* lithium calcium scandium oxide (Li₂Ca₅Sc₄O₁₀) [R-3m]: r2SCAN meta-GGA mean atomic volume 13 Å^3/atom
* rhenium osmium gallium germanide (ReOs₂GaGe₄) [P-4n2]: r2SCAN meta-GGA mean atomic volume 15 Å^3/atom
* monazite-type praseodymium orthovanadate: r2SCAN+U mean atomic volume 14 Å^3/atom
* cesium barium bismuth oxide (CsBa₂Bi₂O₇) [I4/mmm]: DFT (PBEsol) mean atomic volume 17 Å^3/atom